formula	space group	system	method	remark	result
amorphous SiO2 with 4.1 OH per nm²	-	reaction O-H* + Ru(tmm)(CO)3 → O-Ru(CO)3(tmm·H)* (Ru(tmm)(CO)3 = tricarbonyl(trimethylenemethane)ruthenium) at a full inhibitor layer of 1,2,4-triazole (bound by triazole + OH* → C2H2N3* + H2O; 3.4 per nm²), 1.45 nm² cell, gas at 10 Pa	transition-state theory on rev-vdW-DF2//r2SCAN+rVV10	not checked against measurements; an unconfirmed saddle; one patch of a glass that a learned potential made; the slab has a lower form; with estimated vibrations	log10 of the first-order rate constant for reaction of the adsorbed species, in s⁻¹, at 250 °C -7.5
gaseous [AlMe2Cl]2	-	name: chlorodimethylaluminium dimer	CCSD(T)//ωB97X-D3(BJ)	-	ionization energy without geometry relaxation 9.90 eV; IE_ad 8.96 eV
uncovered (0001) face of cobalt	-	surface Co atom (bonded to 9 Co, and to C of the adsorbate; level with the adsorbate-free surface's top heavy atom; one of 2 alike) beside reacted EtI (split into C2H5 (on Co) and I (on Co)), coverage 1.19 per nm²	r2SCAN+rVV10	other products may be lower	shortest Co-Co bond distance 2.42 Å; maximum bond distance r_max(Co–Co) 2.50 Å; Co–C(ads) bond length 2.17 Å
dissociative electron ionisation of an isolated Ge₂H₆ molecule into GeH₂(GeH₃)⁺, atomic hydrogen and 2 outgoing electrons	-	-	B2GP-PLYP-D3(BJ)//ωB97X-D3(BJ)	not checked against measurements	thermochemical threshold Eth(0 K) 10.79 eV
protolytic elimination of HI from TiI₄ + HCOOH to form Ti(HCOO)I₃ in the gas phase	-	-	ωB97M-V//ωB97X-D3(BJ)	this method missed its lab check on activation energies	enthalpy barrier at 298 K with respect to the free reactants on the singlet potential energy surface 24.7 kJ mol⁻¹
gaseous SnCl3I⁺	-	doublet, cation of: trichloroiodotin	ωB97X-D3(BJ)	-	ZPE 0.117 eV; min. harmonic vib. freq. 36 1/cm; highest ν_harm 458 1/cm
reaction SbOBr₂(g) + e⁻ → SbBr₂(g) + O⁻(g)	-	-	B2GP-PLYP-D3(BJ)//ωB97X-D3(BJ)	not checked against measurements	thermochemical threshold Eth(0 K) 1.42 eV
amorphous InGaZnO_x (In/Ga/Zn molar ratio 3/1/2)	-	In atom (bonded to 5 O; 3.66 Å from the defect) at an O vacancy holding one H (charge -1; as H on metal; the missing O was bonded to 2 In and 1 Ga; nearest metals In at 2.0 Å, In at 2.3 Å, Ga at 2.4 Å, Ga at 3.0 Å and Zn at 3.5 Å)	DFT (r2SCAN)	not checked against measurements; a learned potential made the glass; metals trap two of the electrons, and in HSE06 such forms are almost never as stable as charge +1; without the cell's charged background, about 0.2 eV higher per unit of positive charge; with the core hole its sign may differ	initial-state In 1s core-level shift (CLS) from the mean In binding energy in the defect-free film 0.16 eV; initial-state contribution to the In 1s binding energy shift, referenced to the same atom with no defect present -0.02 eV
rubidium–tellurium neutral-atom pair in isolation	-	lowest electronic state found	scalar-relativistic r2SCAN	-	gap from the lowest to the next electron configuration found with the atoms 0.3 Å apart 0.48 eV; gap from the lowest to the next electron configuration found with the atoms 0.35 Å apart 0.51 eV; gap from the lowest to the next electron configuration found with the atoms 0.4 Å apart 0.19 eV; gap from the lowest to the next electron configuration found with the atoms 0.5 Å apart 0.03 eV; gap from the lowest to the next electron configuration found with the atoms 0.6 Å apart 0.53 eV; gap from the lowest to the next electron configuration found with the atoms 0.7 Å apart 0.44 eV
InGaZnO4	P2/m	Al on Zn's site next to interstitial F, Ga and Zn ordered in rows, charge 0	DFT (r2SCAN)	-	q_Bader(Ga) for one atom 3.8 Å from the defect center 1.92 e; q_Bader(O) for one atom 4.2 Å from the defect center -1.32 e; q_Bader(O) for one atom 5.4 Å from the defect center -1.31 e
Si3≡Si• dangling bond near the HfSiO₄/Si(001) interface	-	0.5 Å into the Si from interface 2, the lower (001) face of Si against HfSiO4, total charge +1, reaction: Si-H + H on an anion → bare Si + H2	hybrid DFT (HSE06)	one path at one site in one model; the H2 is bound to the site; this method missed its lab check	backward barrier 0.06 eV
gaseous Cl2O⁻	-	doublet, much stretched, anion of: dichlorine monoxide	ωB97X-D3(BJ)	-	harmonic normal-mode frequency no. 1 of 3 counted from the lowest 131 1/cm; harmonic normal-mode frequency no. 2 of 3 counted from the lowest 258 1/cm; harmonic normal-mode frequency no. 3 of 3 counted from the lowest 760 1/cm
gas-phase DEA reaction TiH₂F₂ + e⁻ → TiH₂F⁻ + F	-	-	PBE0-D3(BJ)//ωB97X-D3(BJ)	not checked against measurements	thermochemical threshold Eth(0 K) 4.80 eV
hydroxylated rutile SnO2(110), with 4.7 terminal OH and 4.7 bridging OH per nm², after adsorbing 6.2 HF per nm²	-	removal of one surface atom as SnF4(g), 1.29 nm² cell	r2SCAN+rVV10	not checked against measurements; an upper bound; sensitive to the slab's thickness	removal energy at the easiest site found, with any ligands taken from the surface 5.88 eV
4-atom Rh nanocluster on adsorbate-free beta-Si₃N₄(0001)	-	lowest form found, unreacted with the surface	HSE06+D3(BJ)//r2SCAN+rVV10	the same calculation in r2SCAN+rVV10 missed its lab check; the surface is metastable, as it has a lower form	per-atom dissociation energy of the supported cluster into isolated adatoms 0.11 eV; cohesive energy per atom of the adsorbed cluster, including its bonding to the surface, vs. free atoms (positive = bound) 4.72 eV; splitting energy into 2-atom + 2-atom adsorbed clusters 0.13 eV
removal of OH from gaseous WF₄(OH) to leave WF₄	-	-	ωB97M-V//ωB97X-D3(BJ)	not checked against measurements	D_0 3.90 eV
mixed-dimer (2×4) reconstruction of otherwise bare InP(001)	-	reaction AsH3(g) + CH3* → AsH2* + CH4(g) (exchange with a surface group; the molecule's H atom bonds to the surface group's C atom, and the rest of the molecule stays on the surface) at a surface In atom, a neighbouring P bears H, 2.77 nm² cell	transition-state theory on r2SCAN+rVV10	not checked against measurements	base-10 logarithm of the per-site rate (s⁻¹, per free site) of barrier crossing from the gas at 1 Torr and 400 °C -5.4; base-10 logarithm of the per-site rate (s⁻¹, per free site) of barrier crossing from the gas at 1 Torr and 550 °C -4.1; base-10 logarithm of the per-site rate (s⁻¹, per free site) of barrier crossing from the gas at 1 Torr and 700 °C -3.1; log10[k(400 °C)/s⁻¹], starting from the adsorbed state 2.5; log10[k(550 °C)/s⁻¹], starting from the adsorbed state 4.1
indium arsenide (InAs)	-	Bi on the In site	hybrid DFT (HSE06)	a charge may not be stable; a lower state may be missing; this method missed its lab check on levels	zero-phonon line for electron capture in charge state +2 0.26 eV; relaxation energy for electron capture in charge state +2 0.15 eV; average vibrational quantum for electron capture by a centre of charge +2 22 meV; Huang–Rhys factor S (lower bound, electron capture, q = +2) 6.8; configuration-coordinate crossing-point barrier for electron capture by the +2 charge state 0.02 eV
uncovered (111) face of copper	-	As atom (bonded to 3 H, and to Cu of the surface) of intact adsorbed AsH3, coverage 1.14 per nm²	PBEsol ΔSCF on r2SCAN+rVV10 geometries	its lab check passed, but had no case like this; its calibration, in a metal, may not carry over	As 3d5/2 binding energy (referenced to the Fermi level, calibrated to one measured line) 42.58 eV
SiBCN (amorphous, 8 at% H, model formula Si₂₈B₂₄N₅₄C₈H₁₀)	-	reaction Si-C + H2 → Si-H + H-C of one molecule with one Si-C bond, at one 1.82 Å bond picked for a low transition state, with the attacked Si bonded to 3 N and 1 C, and the leaving C to 1 B and 2 Si at angles of 106° and 133° to the bond	rev-vdW-DF2 on r2SCAN+rVV10 geometries	not checked against measurements; the glass is a bond-switching model; other bonds change too; this glass's gap and easiest reactions may be those of defects; counted from a lower form of the glass	pre-reaction complex (PRC) formation energy from the free gas molecule and the empty glass host -0.19 eV
gas-phase oxidative addition Ru(CH3)Cp(CO) + HI → RuH(CH3)CpI(CO)	-	-	ωB97X-D3(BJ)	-	entropy change of the reaction at 298 K and 1 bar -165.8 J/(mol K); reaction zero-point energy change ΔE_ZPE 18.4 kJ mol⁻¹
gas-phase reaction CH3NHCH2CH2N(CH3)CH3 → CH3NHCHCH2 + HN(CH3)2	-	-	r2SCAN+rVV10//PBE0-D3(BJ)	the same calculation in ωB97M-V missed its lab check on main-group barriers	activation enthalpy of an individual reaction step at 298 K 249.8 kJ mol⁻¹
zirconium oxide (ZrO₂)	P4₂/nmc	Be on the Zr site, in the growth that favours it most, with chemical potentials relative to the elements of -4.85 eV for Be and -8.96 eV for Zr	r2SCAN with HSE06 band edges	not checked against measurements	defect formation energy E^f for a mid-gap Fermi level 1.76 eV
isolated ZnO(0001) slab of 4 cation planes built from the P6_3mc wurtzite phase	-	2×2 cell, with 2 × (F⁻ added on the positive face and H⁺ added on the negative face) per 36 Å² cell	r2SCAN+rVV10	not checked against measurements	surface stress f along the 6.46 Å cell axis (f > 0 for tension) 0.91 N/m; in-plane surface stress normal to the 6.46 Å lattice vector (positive = tensile) 0.81 N/m; shear surface stress along the 6.46 Å cell edge (absolute value) 0.08 N/m
a-Al₂O₃ (7.2 OH/nm²)	-	dicarbonyl(cyclopentadienyl)(ethyl)ruthenium adsorbed, 1.11 nm² cell, gas at 10 Pa	transition-state theory on ωB97M-V//r2SCAN+rVV10	not checked against measurements; includes a surface proton's move; one patch of a glass that a learned potential made; the slab has a lower form	lg θeq for molecular adsorption at 250 °C, with no reactions considered -5.9
extra Na atom in porous organosilicate glass (SiCOH) with two methyl groups to three Si	-	charge +1, Fermi level at mid-gap, mean over cells' lowest sites	HSE06 on r2SCAN geometries	not checked against measurements; the glass is a bond-switching model	solution energy relative to a free sodium atom -2.53 eV
H-covered Si(001)-2×1 with unrebonded SB steps	-	reaction Si3H8(g) + H* → Si2H5* + SiH4(g) (exchange with a surface group; the molecule's Si atom gives one of its own H atoms to the leaving group, and takes the surface's) at a surface Si atom at a step's edge, 4.73 nm² cell	r2SCAN+rVV10	-	Si-Si bond length of the newly formed bond in the product 2.35 Å; d_Si-H (new bond, final state) 1.49 Å
breakdown of MoO₂(CH₃)Br already adsorbed on molybdenum (111) into MoO₂Br* and CH₃*	-	-	harmonic transition-state theory on RPBE//rev-vdW-DF2	-	log₁₀ of the forward rate constant kf (s⁻¹) at 200 °C 12.7; log₁₀ of the forward rate constant kf (s⁻¹) at 300 °C 12.8; log₁₀ of the forward rate constant kf (s⁻¹) at 400 °C 12.8; log10(k_rev/s⁻¹) at 300 °C, per site at unit coverages 8.9
Hf₀.₅Zr₀.₅O₂ (polar orthorhombic Pca2₁) doped with Er on 18.8% of the cation sublattice and charge-balanced by vacancies on 4.69% of O sites	-	stress-free, one quasi-random Hf13Zr13Er6O61 cell	r2SCAN+rVV10	not checked against measurements; the polar phase is strongly distorted; a more distorted form of the stress-free polar phase is lower; 4f levels left out	theoretical electronic band gap (counting any defect levels) 4.28 eV
the gas-phase dissociation Mg(thd)2⁺ → Mg(thd)⁺ + thd	-	thd: 2,2,6,6-tetramethyl-3,5-heptanedionato	ωB97M-V//ωB97X-D3(BJ)	not checked against measurements	dissociation energy D_0 3.65 eV
amorphous InGaZnO_x (In/Ga/Zn molar ratio 4/1/1)	-	O atom (bonded to 3 In; to 4 In without the defect; 3.24 Å from the defect) at an O vacancy holding two H (charge +2; as one H on metal and a hydroxyl; the missing O was bonded to 3 In and 1 Ga; nearest metals In at 2.2 Å, In at 2.2 Å, In at 2.3 Å, Ga at 2.4 Å and In at 3.1 Å)	DFT (r2SCAN)	not checked against measurements; a learned potential made the glass; without the cell's charged background, about 0.2 eV higher per unit of positive charge; with the core hole its sign may differ	initial-state O 1s core-level shift (CLS) from the mean O binding energy in the defect-free film -0.22 eV; initial-state contribution to the O 1s binding energy shift, referenced to the same atom with no defect present 0.05 eV
gaseous GaH2(AsH3)	-	name: (arsine)dihydridogallium	CCSD(T)//ωB97X-D3(BJ)	not checked against measurements	ionization energy without geometry relaxation 6.79 eV; IE_ad 5.95 eV; electron affinity at the fixed neutral geometry 0.60 eV; adiabatic electron affinity 1.12 eV; anion vertical electron detachment energy (VEDE) 1.49 eV